Relaxed structures from a DFT study of the Ga vacancy at the Ga core of the 90° Shockley partial in GaSb (F-43m)

They can include metastable forms and reference structures, such as a clean host or a free molecule. Learned potentials proposed many of the starting structures, and made any amorphous part.

The defect in the dipole's cell (Ga287Sb288, charge -3), relaxed in r2SCAN:
575
Lattice="21.2393 -21.3152 0.0118 23.7565 21.3152 -0.032 0 0 17.3492" pbc="T T T"
Sb 16.977 -14.648 0.017
Ga 19.487 -13.757 0.016
Sb 11.883 -11.111 0.023
Sb 19.444 -11.091 0.015
Ga 21.955 -10.211 0.009
Sb 29.397 -7.592 -0.004
Sb 21.976 -7.549 0.015
Ga 24.485 -6.661 0.007
Ga 31.882 -6.742 0.012
Ga 9.312 -6.612 0.015
Ga 16.963 -6.627 0.005
Sb 31.896 -4.117 -0.005
Sb 9.257 -3.952 0.018
Sb 24.591 -4 0.01
Sb 39.179 -4.039 0.006
Ga 4.18 -3.098 0.009
Ga 19.616 -3.1 0.005
Ga 27.102 -3.1 -0.002
Sb 41.323 -0.459 0
Ga 8.841 0.432 0.035
Sb 38.347 3.041 0.013
Sb 22.833 3.098 0.004
Sb 15.51 3.26 0.006
Ga 33.069 3.889 0.045
Ga 25.366 3.998 0.001
Ga 40.839 4.002 -0.002
Ga 17.981 4.069 0.026
Sb 33.097 6.586 0.011
Sb 18.072 6.702 0.017
Sb 25.494 6.658 0
Ga 28.02 7.537 0.001
Ga 35.634 7.504 0.002
Ga 13.137 7.6 -0.007
Ga 20.551 7.58 0.006
Sb 13.129 10.219 -0.007
Sb 20.578 10.228 0.003
Sb 28.063 10.203 -0.003
Ga 15.615 11.074 0.022
Ga 23.066 11.119 -0.006
Ga 30.582 11.09 0.007
Sb 15.581 13.704 0.049
Sb 23.034 13.775 -0.012
Sb 30.566 13.761 -0.006
Ga 18.039 14.634 -0.004
Ga 25.528 14.665 -0.015
Sb 25.435 17.324 -0.023
Ga 20.391 18.201 -0.01
Ga 34.364 -3.278 0.096
Ga 38.779 0.374 0.068
Sb 34.766 -0.718 0.408
Ga 14.902 0.709 0.409
Ga 12.62 0.64 1.407
Sb 13.241 -3.887 2.04
Sb 11.879 3.164 2.035
Sb 28.211 -14.628 2.146
Ga 13.181 -6.562 2.118
Sb 31.046 -0.496 2.124
Ga 26.228 0.451 2.121
Ga 42.582 0.46 2.127
Ga 7.068 4.048 2.094
Ga 14.289 4.148 2.148
Ga 9.432 7.602 2.104
Sb 21.666 17.298 2.145
Ga 24.137 18.199 2.137
Sb 23.86 20.863 2.104
Sb 18.407 -18.202 2.18
Ga 20.897 -17.305 2.172
Sb 20.769 -14.647 2.175
Ga 15.661 -13.8 2.187
Ga 23.264 -13.767 2.164
Sb 15.651 -11.107 2.175
Sb 23.206 -11.108 2.173
Sb 30.631 -11.088 2.15
Ga 33.128 -10.261 2.169
Ga 10.625 -10.17 2.193
Ga 18.174 -10.203 2.186
Ga 25.698 -10.218 2.165
Sb 25.708 -7.562 2.174
Sb 33.113 -7.642 2.165
Sb 10.64 -7.474 2.177
Sb 18.198 -7.527 2.191
Ga 35.583 -6.762 2.243
Ga 20.728 -6.654 2.185
Ga 28.199 -6.673 2.164
Sb 5.475 -3.969 2.191
Sb 20.837 -3.989 2.19
Sb 28.284 -4.018 2.169
Ga 30.783 -3.153 2.171
Ga 23.368 -3.097 2.177
Ga 37.985 -3.088 2.174
Ga 7.985 -3.024 2.205
Ga 15.85 -3.048 2.17
Sb 37.417 -0.509 2.157
Sb 23.669 -0.444 2.169
Ga 5.154 0.45 2.205
Ga 18.884 0.444 2.225
Sb 34.303 2.976 2.244
Sb 4.631 3.092 2.156
Sb 19.143 3.102 2.188
Sb 26.621 3.098 2.161
Ga 36.966 3.83 2.188
Ga 21.636 4.001 2.182
Ga 29.2 3.957 2.162
Sb 36.893 6.547 2.166
Sb 29.293 6.634 2.163
Sb 21.762 6.66 2.173
Sb 14.356 6.764 2.177
Ga 31.844 7.491 2.194
Ga 16.846 7.575 2.182
Ga 24.261 7.56 2.17
Sb 16.857 10.208 2.185
Sb 24.306 10.221 2.166
Sb 31.87 10.188 2.172
Ga 19.331 11.109 2.169
Ga 26.812 11.115 2.163
Sb 19.292 13.756 2.162
Sb 26.794 13.778 2.158
Ga 21.77 14.649 2.156
Ga 29.304 14.681 2.161
Sb 35.571 -4.141 2.273
Sb 7.743 -0.353 2.319
Sb 16.402 -0.431 2.267
Ga 33.542 0.401 2.435
Sb 12.69 -0.393 3.904
Ga 12.093 -2.986 4.25
Ga 38.89 0.419 4.158
Ga 10.688 4.119 4.221
Sb 22.146 -18.208 4.346
Ga 24.623 -17.313 4.334
Sb 24.497 -14.661 4.339
Sb 16.992 -14.646 4.349
Ga 19.5 -13.756 4.346
Ga 26.975 -13.771 4.328
Sb 19.452 -11.092 4.35
Sb 26.915 -11.123 4.337
Ga 14.398 -10.172 4.343
Ga 21.962 -10.212 4.345
Ga 29.393 -10.239 4.323
Sb 29.381 -7.608 4.333
Sb 14.412 -7.483 4.323
Ga 31.878 -6.818 4.328
Ga 24.485 -6.661 4.344
Sb 31.886 -4.206 4.319
Sb 24.588 -4.002 4.345
Sb 39.218 -4.028 4.323
Sb 9.422 -3.798 4.344
Ga 4.124 -3.121 4.338
Ga 27.095 -3.109 4.338
Sb 3.788 -0.46 4.296
Sb 27.355 -0.455 4.33
Sb 41.429 -0.454 4.315
Ga 29.863 0.421 4.28
Ga 1.28 0.452 4.311
Sb 15.436 3.103 4.293
Sb 22.856 3.102 4.349
Sb 38.366 3.062 4.341
Sb 8.221 3.233 4.309
Ga 17.918 3.986 4.349
Ga 25.386 4.001 4.334
Ga 40.862 4.006 4.316
Sb 18.036 6.641 4.345
Sb 10.665 6.748 4.262
Sb 25.512 6.667 4.333
Ga 20.522 7.539 4.339
Ga 35.635 7.494 4.334
Ga 13.137 7.613 4.341
Ga 28.038 7.557 4.327
Sb 13.126 10.236 4.343
Sb 20.559 10.193 4.332
Sb 28.089 10.23 4.327
Ga 23.046 11.095 4.334
Ga 30.614 11.136 4.33
Sb 23.013 13.751 4.327
Sb 30.625 13.825 4.322
Ga 18.057 14.643 4.334
Ga 25.504 14.641 4.323
Sb 25.395 17.297 4.314
Ga 20.436 18.204 4.319
Sb 11.884 -11.121 4.354
Sb 21.979 -7.551 4.35
Ga 16.953 -6.61 4.37
Ga 9.394 -6.506 4.351
Sb 17.038 -3.937 4.388
Ga 34.32 -3.289 4.448
Ga 19.606 -3.088 4.369
Ga 15.161 0.43 4.422
Ga 22.497 0.452 4.384
Sb 30.429 3.045 4.353
Ga 33.069 3.861 4.423
Sb 33.097 6.566 4.387
Ga 15.623 11.063 4.356
Sb 15.606 13.691 4.373
Sb 19.956 -0.44 4.454
Ga 8.817 0.661 4.604
Sb 33.915 -0.69 4.885
Ga 11.07 0.656 5.662
Sb 31.244 -0.626 6.269
Sb 37.793 -0.465 6.392
Sb 11.822 3.14 6.372
Ga 9.438 7.588 6.446
Sb 18.395 -18.202 6.528
Ga 20.89 -17.307 6.526
Sb 20.762 -14.648 6.522
Sb 28.203 -14.617 6.516
Ga 23.259 -13.768 6.517
Ga 15.714 -13.746 6.518
Sb 15.677 -11.072 6.513
Sb 23.202 -11.109 6.518
Sb 30.637 -11.091 6.489
Ga 10.626 -10.181 6.52
Ga 18.197 -10.191 6.522
Ga 25.695 -10.222 6.51
Ga 33.123 -10.229 6.518
Sb 25.704 -7.568 6.515
Sb 33.116 -7.604 6.518
Sb 10.635 -7.487 6.517
Sb 18.219 -7.526 6.529
Ga 20.744 -6.653 6.524
Ga 28.197 -6.693 6.508
Ga 13.168 -6.56 6.508
Sb 5.432 -4.015 6.499
Sb 20.853 -3.993 6.532
Sb 28.267 -4.048 6.507
Sb 13.21 -3.871 6.51
Ga 30.758 -3.211 6.462
Ga 7.927 -3.065 6.48
Ga 23.381 -3.102 6.521
Ga 37.988 -3.131 6.487
Sb 7.339 -0.447 6.501
Ga 4.869 0.444 6.512
Ga 26.207 0.47 6.516
Ga 42.614 0.467 6.479
Sb 4.609 3.108 6.498
Sb 19.111 3.089 6.525
Sb 26.605 3.112 6.514
Ga 14.304 4.006 6.476
Ga 21.622 3.985 6.514
Ga 29.168 3.991 6.496
Ga 37.066 3.979 6.512
Ga 7.054 4.062 6.504
Sb 21.75 6.648 6.509
Sb 36.961 6.649 6.504
Sb 14.331 6.658 6.489
Sb 29.278 6.658 6.503
Ga 16.816 7.533 6.511
Ga 24.255 7.542 6.502
Ga 31.822 7.526 6.522
Sb 16.843 10.175 6.52
Sb 24.297 10.203 6.5
Sb 31.861 10.21 6.505
Ga 19.323 11.076 6.5
Ga 26.804 11.089 6.497
Sb 19.296 13.723 6.489
Sb 26.775 13.751 6.49
Ga 21.768 14.641 6.499
Ga 29.281 14.642 6.483
Sb 21.671 17.295 6.491
Ga 24.142 18.201 6.489
Sb 23.894 20.87 6.49
Ga 35.607 -6.774 6.551
Sb 35.587 -4.148 6.581
Ga 15.796 -3.004 6.578
Sb 23.69 -0.45 6.553
Ga 18.639 0.449 6.614
Sb 34.54 3.04 6.589
Sb 16.042 -0.345 6.779
Ga 35.329 0.467 6.789
Sb 11.037 -0.424 8.133
Ga 30.095 0.428 8.519
Sb 39.215 -4.082 8.641
Ga 11.705 -2.999 8.57
Sb 27.503 -0.455 8.614
Sb 41.426 -0.459 8.647
Ga 8.574 0.403 8.643
Ga 38.924 0.421 8.581
Sb 8.284 3.086 8.63
Sb 30.47 3.074 8.633
Ga 10.692 4.091 8.558
Sb 10.651 6.718 8.613
Ga 13.133 7.569 8.649
Sb 22.159 -18.208 8.7
Ga 24.638 -17.314 8.694
Sb 24.514 -14.656 8.687
Sb 16.986 -14.643 8.694
Ga 19.496 -13.753 8.694
Ga 26.988 -13.74 8.691
Sb 11.884 -11.105 8.695
Sb 19.449 -11.089 8.695
Sb 26.937 -11.092 8.684
Ga 14.402 -10.18 8.685
Ga 21.959 -10.208 8.689
Ga 29.426 -10.211 8.668
Sb 29.434 -7.563 8.674
Sb 14.427 -7.495 8.673
Sb 21.98 -7.547 8.695
Ga 24.489 -6.659 8.686
Ga 31.923 -6.685 8.682
Ga 9.303 -6.64 8.682
Ga 16.965 -6.625 8.702
Sb 9.214 -3.979 8.668
Sb 17.061 -3.959 8.719
Sb 24.598 -3.998 8.69
Sb 31.967 -4.037 8.668
Ga 4.152 -3.121 8.683
Ga 19.615 -3.099 8.706
Ga 27.109 -3.096 8.671
Sb 3.82 -0.459 8.749
Ga 1.296 0.451 8.729
Ga 22.446 0.45 8.709
Sb 22.827 3.097 8.694
Sb 38.366 3.055 8.681
Sb 15.494 3.217 8.691
Ga 33.086 3.89 8.703
Ga 17.97 4.047 8.691
Ga 25.362 3.997 8.684
Ga 40.863 4.01 8.673
Sb 33.102 6.589 8.676
Sb 18.055 6.684 8.684
Sb 25.49 6.657 8.679
Ga 28.019 7.531 8.678
Ga 35.634 7.514 8.664
Ga 20.538 7.566 8.677
Sb 13.125 10.196 8.654
Sb 20.566 10.215 8.676
Sb 28.059 10.197 8.672
Ga 15.613 11.055 8.687
Ga 23.056 11.103 8.671
Ga 30.579 11.081 8.677
Sb 15.589 13.688 8.711
Sb 30.553 13.75 8.66
Sb 23.023 13.757 8.669
Ga 18.058 14.594 8.655
Ga 25.515 14.646 8.663
Sb 25.413 17.303 8.657
Ga 20.417 18.189 8.658
Ga 34.477 -3.257 8.796
Sb 19.905 -0.446 8.756
Ga 14.847 0.667 9.03
Sb 35.019 -0.674 9.227
Ga 12.541 0.65 9.996
Sb 37.603 -0.642 10.609
Sb 11.883 3.18 10.704
Sb 28.23 -14.665 10.84
Sb 30.641 -11.118 10.832
Ga 33.129 -10.272 10.833
Sb 33.113 -7.649 10.832
Sb 10.632 -7.48 10.849
Ga 28.212 -6.664 10.837
Ga 13.152 -6.5 10.803
Sb 28.304 -4.009 10.836
Sb 13.16 -3.794 10.757
Ga 38.009 -3.253 10.829
Ga 30.803 -3.136 10.844
Sb 31.083 -0.478 10.777
Ga 26.253 0.45 10.798
Ga 42.542 0.464 10.843
Sb 26.626 3.097 10.837
Ga 36.94 3.848 10.835
Ga 29.209 3.945 10.837
Ga 7.125 3.998 10.821
Ga 14.289 4.169 10.816
Sb 29.294 6.625 10.837
Sb 36.89 6.561 10.83
Sb 14.349 6.777 10.845
Ga 24.247 7.549 10.847
Ga 9.454 7.56 10.809
Sb 24.295 10.21 10.844
Sb 31.867 10.187 10.843
Ga 19.329 11.103 10.847
Ga 26.802 11.099 10.839
Sb 19.289 13.749 10.845
Sb 26.78 13.761 10.835
Ga 21.766 14.643 10.838
Ga 29.289 14.652 10.834
Sb 21.659 17.295 10.832
Ga 24.133 18.194 10.828
Sb 23.817 20.856 10.843
Sb 18.408 -18.197 10.866
Ga 20.9 -17.3 10.865
Sb 20.768 -14.645 10.859
Ga 15.661 -13.798 10.86
Ga 23.264 -13.763 10.853
Sb 15.65 -11.106 10.857
Sb 23.211 -11.105 10.852
Ga 10.624 -10.174 10.864
Ga 18.174 -10.204 10.865
Ga 25.704 -10.211 10.853
Sb 25.72 -7.557 10.851
Sb 18.201 -7.529 10.879
Ga 35.595 -6.816 10.918
Ga 20.73 -6.656 10.865
Sb 5.444 -4.002 10.858
Sb 20.839 -3.992 10.88
Ga 7.952 -3.088 10.872
Ga 23.37 -3.098 10.856
Ga 15.786 -3.009 10.864
Sb 23.69 -0.447 10.858
Ga 5.091 0.447 10.905
Sb 34.289 2.999 10.924
Sb 4.658 3.095 10.85
Sb 19.098 3.097 10.876
Ga 21.606 3.991 10.863
Sb 21.743 6.652 10.851
Ga 31.843 7.491 10.861
Ga 16.844 7.572 10.851
Sb 16.856 10.203 10.856
Sb 35.572 -4.195 10.981
Sb 7.669 -0.426 10.954
Ga 18.72 0.45 10.958
Sb 16.165 -0.376 11.063
Ga 33.578 0.414 11.132
Sb 11.983 -0.199 12.539
Sb 41.241 -0.46 12.945
Ga 38.649 0.434 12.94
Sb 22.163 -18.209 13.029
Ga 24.645 -17.317 13.023
Sb 16.976 -14.657 13.024
Sb 24.508 -14.666 13.019
Ga 19.488 -13.766 13.023
Ga 26.993 -13.791 13.015
Sb 11.88 -11.115 13.029
Sb 19.448 -11.102 13.025
Sb 26.923 -11.139 13.013
Ga 14.387 -10.152 13.011
Ga 21.958 -10.22 13.02
Ga 29.399 -10.25 12.998
Sb 21.984 -7.559 13.023
Sb 29.383 -7.617 13.004
Sb 14.395 -7.454 12.993
Ga 31.88 -6.827 13.001
Ga 24.488 -6.662 13.015
Ga 9.368 -6.56 13.025
Ga 16.939 -6.594 13.043
Sb 31.881 -4.212 12.992
Sb 24.597 -4.005 13.013
Sb 39.201 -4.045 13.044
Sb 9.355 -3.872 13.018
Ga 4.136 -3.131 13.027
Ga 19.576 -3.083 13.042
Ga 27.103 -3.106 13.002
Ga 11.914 -2.873 12.952
Sb 3.81 -0.47 13.024
Sb 27.394 -0.455 12.997
Ga 29.919 0.398 12.98
Ga 1.283 0.45 13.026
Ga 9.131 0.541 13.014
Sb 30.434 3.038 13.033
Sb 8.391 3.135 12.983
Sb 22.843 3.098 13.021
Sb 38.322 3.087 12.998
Sb 15.352 3.173 13.017
Ga 10.851 4.047 13.036
Ga 17.871 3.985 13.033
Ga 25.378 3.993 13.007
Ga 40.847 3.994 12.991
Sb 18.018 6.644 13.026
Sb 10.702 6.689 12.961
Sb 25.504 6.658 13.007
Ga 20.507 7.538 13.018
Ga 28.032 7.543 13
Ga 35.631 7.498 13.009
Ga 13.143 7.622 13.024
Sb 13.125 10.24 13.012
Sb 20.552 10.196 13.015
Sb 28.08 10.215 13.001
Ga 15.627 11.047 13.035
Ga 23.042 11.095 13.012
Ga 30.603 11.114 13.006
Sb 23.011 13.753 13.01
Sb 30.605 13.797 12.997
Ga 18.049 14.624 13.022
Ga 25.504 14.64 13.003
Sb 25.4 17.297 12.998
Ga 20.405 18.204 12.996
Sb 17 -3.92 13.064
Ga 34.312 -3.289 13.132
Sb 19.906 -0.434 13.128
Ga 22.471 0.449 13.051
Ga 33.055 3.888 13.104
Sb 33.091 6.584 13.059
Sb 15.603 13.669 13.061
Ga 14.694 0.555 13.154
Sb 33.831 -0.698 13.53
Sb 31.237 -0.656 15.012
Ga 30.738 -3.241 15.143
Sb 7.689 -0.394 15.132
Ga 5.117 0.448 15.12
Ga 42.471 0.447 15.15
Sb 11.894 2.882 15.147
Ga 9.463 7.571 15.124
Sb 18.373 -18.206 15.199
Ga 20.876 -17.318 15.192
Sb 20.752 -14.658 15.194
Sb 28.243 -14.675 15.173
Ga 23.251 -13.778 15.188
Ga 15.705 -13.747 15.192
Sb 15.672 -11.073 15.174
Sb 23.197 -11.119 15.19
Sb 30.639 -11.108 15.161
Ga 10.624 -10.179 15.201
Ga 18.192 -10.194 15.19
Ga 25.689 -10.229 15.176
Ga 33.122 -10.241 15.193
Sb 25.697 -7.576 15.184
Sb 33.103 -7.621 15.196
Sb 10.631 -7.486 15.198
Sb 18.218 -7.53 15.188
Ga 35.591 -6.789 15.23
Ga 20.743 -6.657 15.189
Ga 28.189 -6.701 15.175
Ga 13.146 -6.505 15.165
Sb 28.248 -4.056 15.177
Sb 5.466 -3.992 15.186
Sb 20.853 -3.999 15.187
Sb 13.126 -3.812 15.186
Ga 7.973 -3.057 15.178
Ga 23.383 -3.105 15.183
Ga 37.934 -3.132 15.195
Ga 15.716 -2.977 15.235
Sb 23.709 -0.454 15.195
Sb 37.629 -0.475 15.181
Ga 26.227 0.462 15.175
Sb 4.67 3.094 15.158
Sb 19.087 3.094 15.198
Sb 26.607 3.107 15.183
Ga 7.144 3.981 15.172
Ga 21.606 3.983 15.183
Ga 29.168 3.988 15.171
Ga 37.039 3.975 15.207
Ga 14.2 4.086 15.206
Sb 21.746 6.649 15.183
Sb 36.953 6.646 15.177
Sb 14.343 6.715 15.185
Sb 29.278 6.655 15.178
Ga 24.253 7.543 15.176
Ga 31.82 7.528 15.204
Ga 16.827 7.555 15.199
Sb 16.852 10.192 15.206
Sb 24.301 10.207 15.175
Sb 31.86 10.209 15.184
Ga 19.327 11.096 15.184
Ga 26.81 11.096 15.171
Sb 19.291 13.743 15.186
Sb 26.789 13.762 15.166
Ga 21.762 14.659 15.175
Ga 29.299 14.658 15.165
Sb 21.659 17.315 15.172
Ga 24.135 18.209 15.165
Sb 23.808 20.869 15.151
Sb 35.545 -4.17 15.269
Ga 18.533 0.463 15.253
Sb 34.506 3.07 15.262
Sb 15.881 -0.304 15.412
Ga 35.128 0.475 15.469
Sb 11.29 -0.334 16.737
Ga 30.069 0.429 17.218
Ga 10.781 4.106 17.18
Sb 22.161 -18.215 17.35
Ga 24.643 -17.332 17.338
Sb 24.514 -14.672 17.346
Ga 26.988 -13.762 17.323
Sb 26.924 -11.114 17.34
Ga 14.401 -10.184 17.345
Ga 29.405 -10.229 17.328
Sb 14.426 -7.502 17.31
Sb 17.061 -3.962 17.338
Ga 11.724 -2.885 17.341
Sb 27.486 -0.458 17.299
Sb 3.934 -0.43 17.342
Sb 19.931 -0.448 17.338
Ga 1.353 0.447 17.331
Ga 22.464 0.451 17.335
Sb 8.358 3.1 17.34
Sb 30.457 3.075 17.316
Sb 10.669 6.727 17.301
